Calculations on PrCo₃Ga₂ in P6/mmm with GGA-PBE yield a lattice constant a of 9.158 Å and a lattice constant c of 3.841 Å. Experimentally, PrCo3Ga2 (P6/mmm) has a = 8.885, c = 4.114 Å (HoNi2.6Ga2.4 type).
Calculations on Li₂PbHfSe₄ in Pmm2 (at 3 GPa) with GLLB-SC (remark: doubtful) yield a hole mass (harmonic mean over directions) of 0.586 m_e.